DFT results

We ran PBE on FeNiB2 (Amm2) (biaxially strained by -1.2% in the (001) plane) and found that its cell volume per atom is 7.9 Å³ per atom.

When a sheet of WMoTe4 is calculated with r2SCAN, the calculated direct band gap is 1.143 eV.